First-principles data

Q: What does PET-OMat-S (machine-learned potential) give for Cs2KAlCl6 (space group Fm-3m)?
A: The formation energy is -2.02 eV/atom.

Q: What does PET-OMAD-S (machine-learned potential) give for Tl2GaZr (space group I4/mmm)?
A: The bulk modulus is 85 GPa.

Q: What does PET-OMat-S (machine-learned potential) give for Ni2CoMnTe8 (space group C2/m) (remark: not the ground state; doubtful: it includes the strain energy of another functional's geometry)?
A: The ΔE_mix vs. P2/m CoNiTe4 and P2/m MnNiTe4 is 6.597 meV atom⁻¹.

Q: What does DFT-PBEsol give for fluorite-type nickel disilicide ((001) in-plane biaxial strain of +2%, no out-of-plane cell relaxation) (remark: without LO-TO splitting)?
A: The maximum zone-center phonon frequency (no LO-TO splitting) is 320 1/cm.

Task: estimate the DFT-PBEsol result for Ag2SrS2 (space group P-3m1).
Answer: effective mass of electrons 0.14 mₑ

Q: What does MACE-MPA-0+D3(BJ) (machine-learned potential) give for Cu2ScLuO4 (space group P-3m1)?
A: The C44 is 9.17 GPa, the ν_VRH is 0.385, the longitudinal wave speed cL in a polycrystal is 5.394 km s⁻¹, the polycrystalline shear wave velocity is 2.330 km s⁻¹ and the elastic-constant Debye temperature TD is 328.6 K.

Q: What does DFT-HSE06 give for IrCuAl3 (space group I4mm)?
A: The formation energy is -0.48 eV/atom.

Task: estimate the PET-MAD-S 1.6 (machine-learned potential) result for Mg2Pb3S3Se2 (space group R3m).
Answer: C44 39.32 GPa, ν_VRH 0.276, longitudinal wave speed cL in a polycrystal 3.948 km s⁻¹, polycrystalline shear wave velocity 2.195 km s⁻¹ and elastic-constant Debye temperature TD 251.9 K